Relaxed structures from a DFT study of the reaction SiCl4* → SiCl3* + Cl* on Si-terminated NbSi2(10-12) precovered with 3.3 N(CH3)2 per nm²

They can include metastable forms and reference structures, such as a clean host or a free molecule. Learned potentials proposed many of the starting structures, and made any amorphous part.

A slab (C10H30N5Nb27Si60), relaxed in rev-vdW-DF2 with the first 45 atoms held:
132
Lattice="14.3393 0 0 -4.658 10.7008 0 0 0 27.5" pbc="T T F"
Si 10.837 1.617 6
Si 6.56 2.243 6.037
Si -0.275 5.184 6
Si 9.787 5.81 6.037
Si 2.952 8.751 6
Si -1.325 9.377 6.037
Si 13.782 0.504 6.487
Si 2.67 4.071 6.487
Si 5.897 7.638 6.487
Nb 8.364 0.541 6.881
Si 4.105 1.081 6.863
Nb 11.592 4.108 6.881
Si 7.332 4.648 6.863
Nb 0.479 7.674 6.881
Si 10.559 8.215 6.863
Nb 0.284 2.986 7.313
Nb 3.511 6.553 7.313
Nb 6.738 10.12 7.313
Nb 1.702 0.082 7.744
Nb 4.929 3.648 7.744
Nb 8.156 7.215 7.744
Si 9.119 3.031 7.763
Si -1.993 6.598 7.763
Si 1.234 10.165 7.763
Si 12.238 1.901 8.138
Si 1.126 5.468 8.138
Si 4.353 9.035 8.138
Si 6.803 2.023 8.588
Si 2.526 2.649 8.626
Si 10.03 5.59 8.588
Si 5.753 6.216 8.626
Si -1.082 9.157 8.588
Si 8.981 9.783 8.626
Si 9.748 0.911 9.076
Si -1.364 4.478 9.076
Si 1.863 8.045 9.076
Nb 4.331 0.947 9.47
Si 0.071 1.487 9.451
Nb 7.558 4.514 9.47
Si 3.298 5.054 9.451
Nb 10.785 8.081 9.47
Si 6.525 8.621 9.451
Nb 10.589 3.393 9.901
Nb -0.523 6.96 9.901
Nb 2.704 10.526 9.901
Nb 12.003 0.506 10.3
Si 5.092 3.445 10.305
Nb 0.891 4.064 10.302
Si 8.319 6.987 10.309
Nb 4.118 7.627 10.302
Si -2.808 10.554 10.301
Si 8.223 2.288 10.712
Si 11.439 5.853 10.732
Si 0.34 9.42 10.715
Si 1.711 6.614 11.133
Si 4.942 10.183 11.149
Si 12.839 3.062 11.2
Si 5.965 6.018 11.213
Si 9.163 9.57 11.227
Si 2.699 2.469 11.298
Si 5.727 1.323 11.733
Si 8.961 4.906 11.744
Si -2.175 8.447 11.729
Nb 0.318 1.375 12.013
Nb 3.561 4.98 11.981
Nb 6.774 8.51 12.022
Si 10.405 1.885 12.19
Si -0.706 5.458 12.197
Si 2.535 9.027 12.188
Nb 3.328 0.209 12.354
Nb 6.572 3.798 12.371
Nb 9.786 7.356 12.401
Si 12.234 0.301 12.89
Nb 7.956 0.827 12.898
Si 1.104 3.846 12.936
Nb 11.219 4.356 12.902
Si 4.375 7.41 12.929
Nb 0.071 7.973 12.887
Si 7.344 6.223 13.194
Si -3.732 9.8 13.151
Si 4.157 2.75 13.269
Si 1.867 6.249 13.51
Si 5.091 9.811 13.533
Si 8.809 3.23 13.56
Si -2.293 6.747 13.608
Si 0.914 10.344 13.589
Si 12.956 2.514 13.836
N 6.742 0.279 14.874
N 9.876 3.869 14.899
N -1.18 7.527 14.865
N 3.721 2.82 14.967
H 2.926 0.878 15.08
H 9.171 5.869 15.076
H 2.739 8.959 15.124
H -2.167 9.398 15.065
H 6.095 2.277 15.213
H 4.561 4.732 15.239
H -0.277 5.642 15.232
H 8.861 10.689 15.238
H 10.508 1.864 15.276
N 13.368 2.079 15.496
C 2.901 1.831 15.632
H 1.842 2.15 15.686
C 9.475 5.03 15.712
C -1.667 8.647 15.688
C 2.564 9.863 15.723
C 6.422 1.402 15.777
C 10.226 2.771 15.827
C 3.892 4.027 15.754
C -0.58 6.54 15.784
H 2.922 4.543 15.927
C 13.599 0.75 16.026
H -1.238 4.053 16.144
H -0.813 9.127 16.197
H 3.508 10.156 16.211
H 7.33 1.664 16.346
H 10.334 5.356 16.325
H 0.313 6.976 16.264
H 8.636 4.77 16.386
H -2.386 8.289 16.45
H 0.266 0.66 16.482
H 5.632 1.114 16.497
H 9.361 2.536 16.477
C -0.804 3.111 16.5
H 11.062 3.079 16.467
H 1.814 9.63 16.502
H -1.306 6.259 16.571
H 3.262 1.647 16.664
H 0.264 3.292 16.743
H 4.324 3.783 16.744
H 12.855 0.509 16.812
H 13.029 2.831 17.444
